Calculated properties

reaction Mo(PhEt)* → Mo* + PhEt* on Mo(110), PhEt: ethylbenzene by optB88-vdW//rev-vdW-DF2 (remark: the same calculation in rev-vdW-DF2 missed its lab check) => forward barrier Ea,fwd, referenced to the adsorbed reactant 0.38 eV
reaction Ru(Cp)* → Ru(cyclo[CCHCHCHCH])* + H* on Ru(10-11) by RPBE//rev-vdW-DF2 => forward barrier Ea,fwd, referenced to the adsorbed reactant 1.24 eV